First-principles data

Q: What does r2SCAN-D4/SMD//B3LYP-D4 with no outer waters give for the aqueous conversion of [Co(HPO4)(H2O)5]⁺ (octahedral, singlet, ligand bound by 1 phosphoryl O, protonated at phosphoryl O) to [Co(H2PO4)(OH)(H2O)4]⁺ (octahedral, singlet, ligand bound by 1 phosphoryl O, protonated at phosphoryl O ×2) (balanced by liquid water; ligand, in any protonation state: phosphate) (remark: not checked against measurements)?
A: The standard free energy change ΔG° at 25 °C is -9.8 kJ/mol.

Q: What does harmonic transition-state theory on rev-vdW-DF2 give for the fragmentation of adsorbed SiH2CH3 into CH3 and SiH2 adspecies on Si-terminated NiSi2(111) (remark: this method missed its lab check on barriers)?
A: The log10 of the forward rate constant in s⁻¹ at 200 °C is -1.9, the log10 of the forward rate constant in s⁻¹ at 300 °C is 0.5, the log10 of the forward rate constant in s⁻¹ at 400 °C is 2.2 and the log10 of the site-normalized backward rate constant in s⁻¹ at unit coverages, 300 °C is 0.4.

Task: estimate the PBEsol + Boltzmann transport with a constant mean free path result for Sc4BCl6 (space group Pbam) (r2SCAN structure, axes c < a < b) (remark: the same calculation in r2SCAN missed its lab check; so anisotropic that a polycrystal's value can lie far from the mean).
Answer: apparent carrier density 1/(e·abs(⟨R_H⟩)) at 295 K 0.201 ×10²² cm⁻³ and Hall mobility per nm of mean free path at 295 K 6.04 cm² V⁻¹ s⁻¹

Q: What does optB88-vdW//rev-vdW-DF2 give for dissociation of adsorbed SiHOC(CH3)(CHC(CH3)(O)) into acac* and SiH* on Ir(111) (acac: acetylacetonate) (remark: not checked against measurements)?
A: The reaction energy E_rxn, non-interacting separate adsorbates is 0.33 eV.

Q: What does r²SCAN give for Mn replacing Ti at the peak of the γ-surface path for a 1/2[1-10] displacement on (110) in TiN (space group Fm-3m) (remark: not checked against measurements)?
A: The segregation energy at the site closest to the fault plane (negative = bound) is -0.501 eV.

Q: What does r²SCAN give for Mg at the Σ3 (112)[1-10] symmetric tilt grain boundary in fcc Cu (substituting for Cu 3.2 Å from the boundary plane, one solute atom per 0.63 nm²) (remark: this method missed its lab check)?
A: The impurity segregation energy with respect to the substitutional position in bulk Cu (negative = attractive) is -0.26 eV.

Task: estimate the r²SCAN result for an O atom (bonded to 2 In and 1 Zn at 1.92 to 2.04 Å) in amorphous 4:1:1 indium-gallium-zinc oxide (sample 2, generated by quenching, no defect introduced) (remark: such values missed their lab check; a learned potential made the glass).
Answer: nuclear quadrupole coupling constant C_Q of ¹⁷O 4.87 MHz and η_Q 0.33

Q: What does r2SCAN-D4//ωB97X-D3(BJ) give for gaseous NbI2 (name: niobium diiodide) (remark: not checked against measurements)?
A: The vertical ionization potential is 8.00 eV, the IE_ad is 7.55 eV and the adiabatic electron affinity (EA_a) is 1.99 eV.

Q: What does r²SCAN give for a Zn atom (bonded to 4 O; 3.09 Å from the defect) at interstitial H (charge -1; as a hydroxyl; nearest metals Ga at 2.4 Å, In at 2.5 Å, Zn at 2.7 Å, In at 2.9 Å and In at 3.0 Å) in a-InGaZnO4 (low density, 4.75 g/cc) (remark: such values missed their lab check; a learned potential made the glass; metals trap two of the electrons, and in HSE06 such forms are almost never as stable as charge +1)?
A: The ⁶⁷Zn NMR quadrupolar coupling parameter C_Q is 30.7 MHz and the η_Q is 0.04.

Task: estimate the r²SCAN result for H interstitial in an amorphous In-Sn mixed oxide (In:Sn = 9:1 by moles of metal) (in charge state -1, bonded as H–O(In)3 with O–In distances 2.14, 2.17, 2.63 Å, next O 2.32 Å from H) (remark: a learned potential made the glass; this method's wavenumbers just missed their lab check).
Answer: harmonic ν(O-H) 3741 1/cm, O–H bond length 0.966 Å and Bader charge of H 0.58 e

Task: estimate the r2SCAN on HSE06 geometries result for a defect pair of an O-on-N substitution and a Ge-on-Si substitution in β-Si3N4 (0 charge state, spin-1/2, at the N site with 3 Si neighbors at an average distance of 1.73 Å, near-Cs symmetry) (remark: this charge is never the stable one).
Answer: net spin magnetization summed over all Ge sites 0.51 electrons, net spin magnetization summed over all N sites 0.46 electrons, net spin magnetization summed over all O sites 0.00 electrons and net spin magnetization summed over all Si sites 0.03 electrons

Task: estimate the scalar-relativistic CCSD(T) result for a neutral Al atom interacting with a neutral Ni atom in vacuum (lowest electronic state found, relative to the separated-atom limit) (remark: not checked against measurements).
Answer: V(r = 1.2 Å) 18.89 eV, V(r = 1.3 Å) 11.31 eV, V(r = 1.4 Å) 6.548 eV, V(r = 1.5 Å) 3.253 eV, V(r = 1.6 Å) 1.162 eV and V(r = 1.8 Å) -1.031 eV